We ran PET-OMAD-S (machine-learned potential) on BrI [P63/mmc] (remark: doubtful: it includes the strain energy of another functional's geometry) and found that its energy of formation is 0.09 eV/atom. In experiments on BrI (Cmc21), the formation enthalpy is -2.5 kcal/mol, or -0.0542 eV/atom (from solid iodine and liquid bromine, calorimetry).